Computed values

We ran r2SCAN+rVV10 on HgCd$_3$S$_4$ (Pm-3m) (remark: doubtful) and found that its optical constant k at λ = 589 nm is 0.124. We ran optB88-vdW on $\mathrm{Ir_{Co}}$ (site 3 of 3) in Ni$_2$Co$_5$Mn$_3$ (P4/mmm) (doped with 20% iridium) (remark: not the ground state) and found that its DOS within ~0.4 eV of E$_F$ is 1.433 states/eV per atom and its spin polarization P close to the Fermi level is -3.53 %. When a (100)-oriented TiRb$_2$Cl$_4$Br$_2$ surface (I4/mmm) (film thickness 10.7 Å) is calculated with HSE06, the theoretical minimum direct band gap is 3.176 eV. We ran HSE06 on $\mathrm{V_{B}}$[0] (next to 2 B and 8 Fe) in CoFe$_6$MnB$_4$ (Cmm2) (supercell of 36 atoms) and found that its DOS within ~0.4 eV of E$_F$ is 0.286 states/eV per atom, its spin polarization P close to the Fermi level is -32.46 %, its total spin magnetic moment of the cell is 61.76 μ_B and its largest on-site spin moment is 3.267 μ_B. When $\mathrm{V_{Si}}$[0] in Ge$_3$SiC$_4$ (P-6m2) (supercell of 32 atoms) is calculated with HSE06+D3(BJ) (remark: doubtful), the theoretical widest gap in the density of states around E$_F$ is 0.837 eV. We ran N12 on LuLiS$_2$ (I4$_1$/amd) and found that its average electron effective mass is 0.38 m0. When Rh$_2$Ir$_9$Fe (P4/mmm) is calculated with r2SCAN+rVV10, the DOS within ~0.4 eV of E$_F$ is 0.993 states/eV per atom, the spin polarization P close to the Fermi level is 9.16 % and the largest on-site spin moment is 3.257 μ_B. We ran PET-OMAD-S (machine-learned potential) on Ag$_5$CuLa$_2$Sr (Amm2) (remark: doubtful: it relaxed to a cell whose proportions differ from the given one's by over 8%) and found that its transverse sound velocity v$_t$ of the polycrystalline aggregate is 1.535 km s⁻¹ and its Θ$_D$ (elastic) is 179.9 K. When Hg substituting for In in delafossite AgInO2 (R-3m) (1 in 7) is calculated with LDA, the largest on-site spin moment is 0.064 μ_B. We ran r2SCAN+D3(BJ)-ATM on Te substituting for Sc in wolframite-type ScTaO4 (P2/c) (1 in 8) and found that its total spin magnetic moment of the cell is 1 μ_B and its largest on-site spin moment is 0.252 μ_B. When a (100)-oriented CuRhTi$_6$ surface (I4/mmm) (film thickness 10.6 Å) is calculated with LDA, the work function φ is 3.69 eV. When CoSbO$_4$ (C2/c) is calculated with PBEsol, the volume per atom is 11.9 Å³/atom. When a (100)-oriented InCu$_2$Sc$_2$ surface (P4/mbm) (film thickness 14.3 Å) is calculated with r2SCAN+SOC, the DOS within ~0.2 eV of E$_F$ is 0.806 states/eV per atom. We ran AM05 on La3Au2Ag3 (P-62m) and found that its DOS within ~0.4 eV of E$_F$ is 0.761 states/eV per atom. We ran r2SCAN on the (010) surface of Mg6SSe5 (C2/m) (11.5 Å film) and found that its γ$_{surf}$ is 0.78 J/m². When the (010) surface of Cu2GeS2Se (Imm2) (5.6 Å film) is calculated with r2SCAN, the γ$_{surf}$ is 0.43 J/m².